We ran scalar-relativistic Hartree-Fock on an isolated Ag⁰–Sn⁰ atom pair (zero of energy at infinitely separated atoms, lowest electronic state obtained) (remark: not checked against measurements) and found that its interaction energy at a separation of 1.4 Å is 48.41 eV, its interaction energy at a separation of 1.5 Å is 31.28 eV, its interaction energy at a separation of 1.6 Å is 20.24 eV, its interaction energy at a separation of 1.8 Å is 8.355 eV, its interaction energy at a separation of 2 Å is 3.192 eV and its interaction energy at a separation of 2.2 Å is 0.918 eV.
We ran scalar-relativistic PBE0 on an isolated Al⁰–Cu⁰ atom pair (zero of energy at infinitely separated atoms, lowest electronic state obtained) (remark: not checked against measurements) and found that its interaction energy at a separation of 0.2 Å is 7197.8 eV, its interaction energy at a separation of 0.25 Å is 4573.5 eV, its interaction energy at a separation of 0.3 Å is 2985.1 eV, its interaction energy at a separation of 0.35 Å is 2019.6 eV, its interaction energy at a separation of 0.4 Å is 1409.4 eV and its interaction energy at a separation of 0.45 Å is 1009.3 eV.